Computed values

Fe$_2$Pd$_3$Rh (Cmmm) by DFT (r2SCAN) -> real part ε$_1$ of the complex permittivity for 633 nm light -9.4, ε$_2$ at 633 nm 30
CaPd4Pt2 (I4/mmm) by DFT (r2SCAN) -> Bader partial charge averaged over Ca sites 1.42 e, Bader partial charge averaged over Pd sites -0.19 e, Bader partial charge averaged over Pt sites -0.33 e